First-principles data

1. InSc3N4 (11-20) surface in No. 166, 4.8 Å thick: PBE (remark: doubtful: it includes the strain energy of another functional's geometry) γ_surf 2.62 J/m2
2. rock-salt SmO, La_Sm defect, 25% La-doped: LDA total spin magnetic moment of the cell 18.03 μB, maximum site-projected spin moment 6.030 μB
3. skippenite (Bi2Se2Te) in No. 166, two-dimensional crystal, 2-layer slab: PBE ionization energy 5.37 eV
4. Zn2Mg5O7 in No. 12: MACE-MPA-0 (machine-learned potential) G_Hill 92.96 GPa, Young's modulus (Voigt–Reuss–Hill average) 232.2 GPa, isotropic Poisson ratio (VRH) 0.249